{"formula": "CaPtSi", "sg": "P2₁3, #198", "case": "spin-orbit: if heavy", "xc": "the Boltzmann equation for a metal (r2SCAN, scaled by Ziman's formula, with PBEsol's spin-orbit correction)", "phonon-limited resistivity at 77 K by Ziman's formula in r2SCAN, with any correction for spin-orbit coupling [μΩ cm]": 4.85}
{"formula": "Mn6Ti5Ge7O30", "sg": "P-1", "xc": "r2SCAN+U", "formation energy [eV/atom]": -2.38}
{"formula": "HgCdAs₄", "sg": "C222₁, #20", "xc": "r2SCAN+rVV10", "magnetic moment [μB/atom]": 0.00}
{"formula": "BeInAlS₄", "sg": "I-4, #82", "case": "bands: hse06, direction: fastest, kelvin: 300, field: 100, length: 50", "xc": "ensemble Monte Carlo (on r2SCAN's valleys corrected by HSE06)", "electron mobility along the field by Monte Carlo [cm²/(V s)]": 250}
{"formula": "LaCoGe", "sg": "P-62m, #189", "case": "double counting: fixed, bands: r2scan, kelvin: 600", "xc": "r2SCAN+DMFT at 600 K with a fixed double counting, paramagnetic, with an assumed rate for phonons", "resistivity at 600 K by DMFT [μΩ cm]": 336, "Seebeck coefficient at 600 K by DMFT [μV/K]": 0.0}
{"formula": "W₅B₄C₃", "sg": "P-6m2, #187", "xc": "r2SCAN", "bulk modulus [GPa]": 364}
{"formula": "BaBe₃O₄", "sg": "P-62c, #190", "xc": "r2SCAN", "bulk modulus [GPa]": 144}
{"formula": "PtPHS", "sg": "Pc, #7", "xc": "r2SCAN", "bulk modulus [GPa]": 40}
{"formula": "R-phase bismuth ferrite", "xc": "HSE06, on the structure from r2SCAN+U", "electronic permittivity in HSE06": 6.31}
{"formula": "Mg₂ZnN₂", "sg": "P3m1, #156", "xc": "r2SCAN", "magnetic moment [μB/atom]": 0.00}
{"formula": "ThZr₂GeO₈", "sg": "Cm, #8", "xc": "r2SCAN", "remark": "without LO-TO splitting", "highest zone-center phonon [cm-1]": 758}
{"formula": "CsDy3Se5", "sg": "Pnma", "xc": "r2SCAN+rVV10", "density [g/cm³]": 6.10, "energy above competing phases [meV/atom]": 34}
{"formula": "(100)-oriented Al₂AsP surface", "sg": "P-4m2, #115", "xc": "r2SCAN", "surface energy [J/m2]": 0.94}
{"formula": "Sc₁₀O₆Se₉", "sg": "C2/m, #12", "case": "temperature: 300", "xc": "HSE06", "lattice thermal conductivity in its best direction at 300 K by the Boltzmann equation in HSE06 [W/(m K)]": 3.94, "mean lattice thermal conductivity with one isotope of each element at 300 K by the Boltzmann equation in HSE06 [W/(m K)]": 3.54, "share of the heat-carrying phonons' scattering that is by four-phonon collisions at 300 K by the Boltzmann equation in HSE06 [%]": 4.7, "free path beyond which half of the heat is carried at 300 K by the Boltzmann equation in HSE06 [nm]": 39.6, "lattice thermal conductivity along a at 300 K by the Boltzmann equation in HSE06 [W/(m K)]": 3.60, "lattice thermal conductivity along b at 300 K by the Boltzmann equation in HSE06 [W/(m K)]": 2.97}
{"formula": "Au₄SiO₈", "sg": "P-4m2, #115", "xc": "r2SCANh", "volume [Å³/atom]": 13.8}
{"formula": "Ru₂TaIn", "sg": "Fm-3m, #225", "case": "temperature: 300", "xc": "Boltzmann equation in r2SCAN+rVV10", "remark": "without scattering by electrons", "mean lattice thermal conductivity in r2SCAN with dispersion forces at 300 K [W/(m K)]": 23.9, "lattice thermal conductivity in its worst direction at 300 K by the Boltzmann equation in r2SCAN [W/(m K)]": 23.94, "ratio of the best direction's lattice thermal conductivity to the worst's at 300 K by the Boltzmann equation in r2SCAN": 1.00}
{"formula": "ThVN3", "sg": "R3c", "case": "(11-20) surface", "xc": "r2SCAN", "surface energy [J/m2]": 1.39}
{"formula": "Pt₄HfS₆", "sg": "C2/m, #12", "xc": "r2SCAN+D4", "theoretical least direct gap [eV]": 0.91}
{"formula": "Sn₅PoTe₄", "sg": "I4mm, #107", "xc": "r2SCAN+rVV10", "magnetic moment [μB/atom]": 0.00}
{"formula": "Tl₂PbVO₄", "sg": "P2₁/m, #11", "xc": "r2SCAN+U", "formation energy [eV/atom]": -1.56}
{"formula": "β-gallium oxide", "xc": "AMSET (r2SCAN's bands fitted to HSE06's, with spin-orbit coupling)", "mobility of electrons at 300 K by AMSET [cm²/(V s)]": 209, "peak power factor with electrons at 300 K by AMSET [μW/(cm K²)]": 3.5, "Seebeck coefficient with 10¹⁹ electrons per cm³ at 300 K by AMSET [μV/K]": -120, "peak figure of merit with electrons at 300 K for an assumed lattice": 0.09, "mobility of electrons at 300 K by AMSET along the second-best axis [cm²/(V s)]": 207, "rate at which polar phonons scatter electrons in the pure crystal at 300 K [per ps]": 29.2, "observed": "electron mobility = 152 cm²/(V s) (β, single crystal, 298 K, Hall mobility, maximum value, Czochralski-grown, electron density below 1e17 cm-3)"}
{"formula": "CdTiO3", "sg": "Pnma", "case": "gap: HSE06, wavelength: 589, thickness: 500", "xc": "r2SCAN with independent particles and HSE06's gap, at 589 nm", "refractive index at 589 nm, if that lies below the direct gap": 2.47, "birefringence at 589 nm, if that lies below the direct gap": 0.022}
{"formula": "HfBeSi", "sg": "Pmmm, #47", "xc": "optB86b-vdW", "density [g/cm³]": 8.46, "energy above competing phases [meV/atom]": 97, "states at Fermi level [per eV per atom]": 0.11}
{"formula": "ZrSnTe3", "sg": "Fddd", "xc": "HSE06", "formation energy [eV/atom]": -0.72}